Li2Sr2SbP in P-6m2 was studied in r2SCAN with spin-orbit coupling, where its r2SCAN VBM valley splitting equals 0.000 meV.
Within HSE06, CaMg$_2$As$_2$ in #164 is found to have a calculated lowest direct bandgap of 2.37 eV, a density of 3.39 g/cm^3 and an energy above the convex hull of competing phases of -106 meV per atom. In experiments on CaMg2As2 (P-3m1), the density is 3.4 g/cm³ (Al2CaSi2 type, X-ray density).
Within r2SCAN, RbLaO$_2$ in #166 is found to have a magnetization M of 0.00 μB/atom.
ThCr2Si2-type SrCo$_2$Si$_2$ in #139 was studied in r2SCAN, where its density equals 5.26 g/cm^3, its energy above the convex hull of competing phases equals -10 meV per atom, its energy of cohesion equals 4.57 eV per atom and its total density of states (TDOS) at E$_F$ equals 0.31 per eV per atom.
Ti$_2$SnC in #187 was studied in r2SCAN, where its heat of formation equals -0.77 eV per atom.
InAlO3 in R-3 was studied in r2SCAN, where its magnetization M equals 0.00 μB/atom.
Within G0W0 from r2SCAN (with r2SCAN's spin-orbit coupling added), NaSrBiF6 in P-3 is found to have a calculated spin-orbit-corrected G0W0 minimum direct gap of 7.72 eV and a calculated energy of the minimum direct gap above E$_g$ in G₀W₀ with SO coupling of 0.18 eV.
NaCuMgTe$_2$ in #156 was studied in r2SCAN+rVV10, where its magnetization M equals 0.00 μB/atom.
Pt$_2$CdZn in #47 was studied in r2SCAN, where its magnetization M equals 0.00 μB/atom.
Within a fit to the RPA's screening (on r2SCAN's bands), CaSn$_2$N$_2$ in #164 is found to have a screening wavenumber of 1.27 Å⁻¹.
Within PBEsol, CaAu$_5$ in #191 is found to have a heat of formation of -0.40 eV per atom.
Na2PtCl6 in P2_1/c, No. 14 was studied in HSE06, where its calculated lowest direct bandgap equals 3.32 eV.
Within r2SCAN+rVV10, Si$_2$O$_3$F$_2$ in #43 is found to have a mean atomic volume of 14.1 Å³/atom.
Mg2HgIn in I4/mmm (no spin) was studied in r2SCAN, where its density equals 7.00 g/cm^3, its energy of cohesion equals 1.73 eV per atom and its total density of states (TDOS) at E$_F$ equals 0.34 per eV per atom.
K$_3$Ag$_3$As$_2$ in #166 was studied in r2SCAN+rVV10, where its density equals 4.56 g/cm^3, its energy above the convex hull of competing phases equals -31 meV per atom and its energy of cohesion equals 2.72 eV per atom.
LaIO$_4$ in #9 was studied in r2SCAN+rVV10, where its density equals 5.97 g/cm^3, its energy above the convex hull of competing phases equals 49 meV per atom and its energy of cohesion equals 4.73 eV per atom.
CaMgAsI in #164 was studied in HSE06+D3, where its magnetization M equals 0.00 μB/atom.
Within r2SCAN, PrCu2In in Fm-3m is found to have a heat of formation of -0.31 eV per atom.
LiSrN in P42/mmc was studied in r2SCAN, where its highest zone-centre vibrational wavenumber excluding the longitudinal-optical (LO) shift equals 608 cm⁻¹, its frequency ω of the phonon with the highest infrared intensity equals 259 cm⁻¹, its strongest IR peak intensity normalized to the sum of all IR intensities equals 22 %, its integrated molar absorption coefficient of the strongest IR line equals 472 km/mol per formula unit and its total integrated infrared absorption intensity per unit volume equals 39.01 km/mol per Å³.
Within r2SCAN+rVV10, for the best-conducting or the mean polarisation, Li$_3$SbTe$_8$ in #139 is found to have an energy of the first plasmon for the polarisation of highest conductivity or averaged over polarisations of 3.89 eV.
NiPdSi in P-62m was studied in PBEsol, where its 300 K nanowire resistivity for a square cross section 8 nm on a side equals 35.5 uOhm cm.
InAlN$_2$ in #33 was studied in DD-RSH-CAM with spin-orbit coupling, where its calculated band gap equals 3.18 eV. In experiments on Al0.5In0.5N (alloy, wurtzite, P63mc), the optical gap is 2.56 eV (film, sputtered on sapphire, degenerate n-type 10^20-10^21 cm-3, Burstein-Moss shifted).
Within r2SCAN, NiPS4 in P42/mcm is found to have a heat of formation of -0.26 eV per atom.
Within r2SCAN, LiAuSb in F-43m is found to have a heat of formation of -0.50 eV per atom.